Calculated properties

Q: What does HSE06 + Boltzmann transport with a constant mean free path give for Heusler ScPd2Ga (relaxed using the r2SCAN functional) (remark: the same calculation in r2SCAN missed its lab check; the lattice has imaginary phonons at 295 K in one or more functionals)?
A: The apparent Hall density at T = 295 K based on the magnitude of the average RH is 6.46 ×10²² cm⁻³ and the Hall-effect mobility at 295 K per nm of carrier mean free path is 1.03 cm2/V·s.

Q: What does HSE06 + Boltzmann transport with a constant mean free path give for L10 TiGa (relaxed using the r2SCAN functional) (remark: the same calculation in r2SCAN missed its lab check)?
A: The apparent Hall density at T = 295 K based on the magnitude of the average RH is 13.9 ×10²² cm⁻³ and the Hall-effect mobility at 295 K per nm of carrier mean free path is 0.443 cm2/V·s.

Task: estimate the PBEsol + Boltzmann transport with a constant mean free path result for Sc5Sn3 [P63/mcm] (r2SCAN structure) (remark: the same calculation in r2SCAN missed its lab check).
Answer: apparent Hall density at T = 295 K based on the magnitude of the average RH 1.01 ×10²² cm⁻³ and Hall-effect mobility at 295 K per nm of carrier mean free path 1.70 cm2/V·s

Task: estimate the r2SCAN + Boltzmann transport with a constant mean free path result for BiRe2O6 (bismuth rhenium oxide) [C2/c] (r2SCAN-optimized geometry with lattice parameters b < c < a) (remark: this method missed its lab check; so anisotropic that a polycrystal's value can lie far from the mean).
Answer: apparent Hall density at T = 295 K based on the magnitude of the average RH 0.830 ×10²² cm⁻³ and Hall-effect mobility at 295 K per nm of carrier mean free path 2.51 cm2/V·s

Q: What does HSE06 + Boltzmann transport with a constant mean free path give for ZrCo6Ge6 (zirconium cobalt germanide) [P6/mmm] (relaxed using the r2SCAN functional) (remark: the same calculation in r2SCAN missed its lab check; so anisotropic that a polycrystal's value can lie far from the mean)?
A: The apparent Hall density at T = 295 K based on the magnitude of the average RH is 3.32 ×10²² cm⁻³ and the Hall-effect mobility at 295 K per nm of carrier mean free path is 1.21 cm2/V·s.

Task: estimate the LAK + Boltzmann transport with a constant mean free path result for Zr2NiP (zirconium nickel phosphide) [P21/m] (relaxed using the r2SCAN functional, b the shortest axis and c the longest) (remark: the same calculation in r2SCAN missed its lab check; so anisotropic that a polycrystal's value can lie far from the mean).
Answer: apparent Hall density at T = 295 K based on the magnitude of the average RH 6.76 ×10²² cm⁻³ and Hall-effect mobility at 295 K per nm of carrier mean free path 0.484 cm2/V·s

Q: What does PBEsol + Boltzmann transport with a constant mean free path give for the Hg-Tl compound Hg3Tl [Pm-3m] (relaxed using the r2SCAN functional) (remark: the same calculation in r2SCAN missed its lab check)?
A: The apparent Hall density at T = 295 K based on the magnitude of the average RH is 1.02 ×10²² cm⁻³ and the Hall-effect mobility at 295 K per nm of carrier mean free path is 4.32 cm2/V·s.

Task: estimate the r2SCAN + Boltzmann transport with a constant mean free path result for LaRhIn2 [Cmcm] (r2SCAN structure, axes a < c < b) (remark: this method missed its lab check; the bands' parts of the mean Hall coefficient nearly cancel, so unequal scattering could change even its sign).
Answer: apparent Hall density at T = 295 K based on the magnitude of the average RH 4.84 ×10²² cm⁻³ and Hall-effect mobility at 295 K per nm of carrier mean free path 0.650 cm2/V·s

Q: What does r2SCAN + Boltzmann transport with a constant mean free path give for NaAg2 [Fd-3m] (r2SCAN structure) (remark: this method missed its lab check)?
A: The apparent Hall density at T = 295 K based on the magnitude of the average RH is 3.65 ×10²² cm⁻³ and the Hall-effect mobility at 295 K per nm of carrier mean free path is 1.25 cm2/V·s.

Q: What does r2SCAN + Boltzmann transport with a constant mean free path give for YRuB2 (yttrium ruthenium boride) [Pnma] (relaxed using the r2SCAN functional, b the shortest axis and c the longest) (remark: this method missed its lab check)?
A: The apparent Hall density at T = 295 K based on the magnitude of the average RH is 1.46 ×10²² cm⁻³ and the Hall-effect mobility at 295 K per nm of carrier mean free path is 2.01 cm2/V·s.

Task: estimate the HSE06 + Boltzmann transport with a constant mean free path result for Pt3Al [Pm-3m] (r2SCAN structure) (remark: the same calculation in r2SCAN missed its lab check; the lattice has imaginary phonons at 295 K in one or more functionals).
Answer: apparent Hall density at T = 295 K based on the magnitude of the average RH 3.19 ×10²² cm⁻³ and Hall-effect mobility at 295 K per nm of carrier mean free path 1.91 cm2/V·s

Q: What does PBEsol + Boltzmann transport with a constant mean free path give for the Y-Rh-In compound YRhIn [P-62m] (relaxed using the r2SCAN functional) (remark: the same calculation in r2SCAN missed its lab check; so anisotropic that a polycrystal's value can lie far from the mean)?
A: The apparent Hall density at T = 295 K based on the magnitude of the average RH is 3.14 ×10²² cm⁻³ and the Hall-effect mobility at 295 K per nm of carrier mean free path is 1.11 cm2/V·s.

Q: What does r2SCAN with spin–orbit coupling + Boltzmann transport with a constant mean free path give for the Ag-Au-Cd compound AgAuCd2 [Fm-3m] (relaxed using the r2SCAN functional) (remark: the same calculation in r2SCAN missed its lab check; the lattice has imaginary phonons at 295 K in one or more functionals)?
A: The apparent Hall density at T = 295 K based on the magnitude of the average RH is 11.1 ×10²² cm⁻³ and the Hall-effect mobility at 295 K per nm of carrier mean free path is 0.579 cm2/V·s.

Q: What does r2SCAN + Boltzmann transport with a constant mean free path give for gamma2-CoZn13 (structure relaxed with r2SCAN, axes chosen so that a > b > c) (remark: this method missed its lab check; the bands' parts of the mean Hall coefficient nearly cancel, so unequal scattering could change even its sign)?
A: The apparent Hall density at T = 295 K based on the magnitude of the average RH is 3.64 ×10²² cm⁻³ and the Hall-effect mobility at 295 K per nm of carrier mean free path is 0.961 cm2/V·s.

Task: estimate the LAK + Boltzmann transport with a constant mean free path result for HfCuGe2 (hafnium copper germanide) [P4/nmm] (relaxed using the r2SCAN functional) (remark: the same calculation in r2SCAN missed its lab check).
Answer: apparent Hall density at T = 295 K based on the magnitude of the average RH 1.36 ×10²² cm⁻³ and Hall-effect mobility at 295 K per nm of carrier mean free path 3.33 cm2/V·s

Task: estimate the r2SCAN with spin–orbit coupling + Boltzmann transport with a constant mean free path result for the Au-Ga compound Au2Ga [Cmc21] (structure optimized with r2SCAN, axes chosen so that b > c > a) (remark: the same calculation in r2SCAN missed its lab check).
Answer: apparent Hall density at T = 295 K based on the magnitude of the average RH 2.36 ×10²² cm⁻³ and Hall-effect mobility at 295 K per nm of carrier mean free path 1.02 cm2/V·s

Q: What does r2SCAN with spin–orbit coupling + Boltzmann transport with a constant mean free path give for B11 ZrAg (relaxed using the r2SCAN functional) (remark: the same calculation in r2SCAN missed its lab check)?
A: The apparent Hall density at T = 295 K based on the magnitude of the average RH is 6.56 ×10²² cm⁻³ and the Hall-effect mobility at 295 K per nm of carrier mean free path is 0.711 cm2/V·s.

Q: What does LAK + Boltzmann transport with a constant mean free path give for the Sr-In compound SrIn [Fdd2] (r2SCAN-relaxed structure, c < a < b) (remark: the same calculation in r2SCAN missed its lab check; its Fermi surface is small, so slight doping could change this greatly; so anisotropic that a polycrystal's value can lie far from the mean)?
A: The apparent Hall density at T = 295 K based on the magnitude of the average RH is 0.522 ×10²² cm⁻³ and the Hall-effect mobility at 295 K per nm of carrier mean free path is 0.766 cm2/V·s.

Q: What does r2SCAN with spin–orbit coupling + Boltzmann transport with a constant mean free path give for anti-NiAs-type rhodium monoboride (relaxed using the r2SCAN functional) (remark: the same calculation in r2SCAN missed its lab check)?
A: The apparent Hall density at T = 295 K based on the magnitude of the average RH is 5.44 ×10²² cm⁻³ and the Hall-effect mobility at 295 K per nm of carrier mean free path is 0.626 cm2/V·s.

Q: What does LAK + Boltzmann transport with a constant mean free path give for HfNi2Si2 (hafnium nickel silicide) [I4/mmm] (relaxed using the r2SCAN functional) (remark: the same calculation in r2SCAN missed its lab check)?
A: The apparent Hall density at T = 295 K based on the magnitude of the average RH is 8.33 ×10²² cm⁻³ and the Hall-effect mobility at 295 K per nm of carrier mean free path is 0.760 cm2/V·s.

Task: estimate the HSE06 + Boltzmann transport with a constant mean free path result for TiOsGe (titanium osmium germanide) [Ima2] (r2SCAN-relaxed structure, c < a < b) (remark: the same calculation in r2SCAN missed its lab check; the mean Hall coefficient's sign depends on the scattering that is assumed; so anisotropic that a polycrystal's value can lie far from the mean).
Answer: apparent Hall density at T = 295 K based on the magnitude of the average RH 1.43 ×10²² cm⁻³ and Hall-effect mobility at 295 K per nm of carrier mean free path 0.720 cm2/V·s

Task: estimate the HSE06 + Boltzmann transport with a constant mean free path result for the Ca-Cu-Cd compound Ca5Cu2Cd [I4/mcm] (relaxed using the r2SCAN functional) (remark: the same calculation in r2SCAN missed its lab check).
Answer: apparent Hall density at T = 295 K based on the magnitude of the average RH 16.7 ×10²² cm⁻³ and Hall-effect mobility at 295 K per nm of carrier mean free path 0.185 cm2/V·s

Q: What does r2SCAN with spin–orbit coupling + Boltzmann transport with a constant mean free path give for Hf3Ni2Si3 (hafnium nickel silicide) [Cmcm] (r2SCAN-relaxed structure, a < b < c) (remark: the same calculation in r2SCAN missed its lab check)?
A: The apparent Hall density at T = 295 K based on the magnitude of the average RH is 2.80 ×10²² cm⁻³ and the Hall-effect mobility at 295 K per nm of carrier mean free path is 1.18 cm2/V·s.

Q: What does LAK + Boltzmann transport with a constant mean free path give for filled skutterudite LaOs4Sb12 (relaxed using the r2SCAN functional) (remark: the same calculation in r2SCAN missed its lab check)?
A: The apparent Hall density at T = 295 K based on the magnitude of the average RH is 0.255 ×10²² cm⁻³ and the Hall-effect mobility at 295 K per nm of carrier mean free path is 6.50 cm2/V·s.